Calculated properties

Formula  Symmetry  Functional  Mean atoms-in-molecules (AIM) charge on Cu [e]  Mean atoms-in-molecules (AIM) charge on Sc [e]  Mean atoms-in-molecules (AIM) charge on Se [e]
CuSc5Se8  F-43m  r²SCAN  0.50  1.81  -1.19